Calculated properties

Q: What does hybrid DFT (HSE06) give for the tetragonal Mg3Sc4Ru (110) surface in #123 (film thickness 11.4 Å) (remark: doubtful)?
A: The DOS within ~0.2 eV of EF is 0.673 states/eV per atom.

Q: What does PET-OMat-S (machine-learned potential) give for orthorhombic SrFe2NAs in #63?
A: The polycrystalline shear modulus in the Voigt-Reuss-Hill approximation is 64.73 GPa, the E_Hill is 159.4 GPa, the ν_VRH is 0.231, the vL (polycrystal) is 5.342 km s⁻¹, the transverse wave speed cT in a polycrystalline solid is 3.158 km s⁻¹ and the θD from elastic constants is 424.7 K.